First-principles data

BaAl2TiO6 [Imm2] by DFT-PBE (remark: doubtful) -> average electron effective mass 4.75 m_0